DFT results

AuIn3 in I4/mmm was studied in PBEsol (remark: doubtful), where its unit-cell edge length c equals 9.052 angstrom.
beta-Si₃N₄ in P6₃/m (+1% biaxial strain in the (10-10) plane) was studied in PBE, where its unit-cell edge length c equals 2.955 angstrom, its calculated density equals 3.094 g/cm3, its mean nearest-neighbor separation equals 1.749 angstrom, its d_min(Si–first shell) equals 1.744 angstrom, its maximum first-shell bond length around silicon equals 1.760 angstrom and its (101̄0) out-of-plane strain equals -0.708 %. Experiment gives unstrained Si3N4 (β, P63/m) a = 7.595, c = 2.902 Å (X-ray diffraction) and a density of 3.1 g/cm³ (ceramic, hot-pressed).